Simulation summary

ordered Si0.5Sn0.5 (P-6m2), (0001) in-plane biaxial strain of +2% | DFT-PBEsol | lowest ω_opt(Γ) (< 0 if imaginary) 44.61 cm-1 | κl,avg (300 K) 44.24 W/mK | lattice thermal conductivity perpendicular to the c axis at 300 K 48.48 W/mK | κph ∥ c at 300 K 35.78 W/mK | average κL at 300 K (isotopically pure) 51.87 W/mK
titanium iridium cobalt germanide TiIrCoGe (I-4m2), uniaxially strained by +2% along [001] | DFT-PBEsol (remark: without LO-TO splitting) | highest Γ-point phonon frequency 297 cm-1